DFT results

r²SCAN+U run on NaCoMn2O6 (Cm) finished: heat of formation = -1.77 eV per atom
r²SCAN+rVV10 run on Pb2HgF6 (P-62m) finished: calculated VBM–CBM gap = 2.81 eV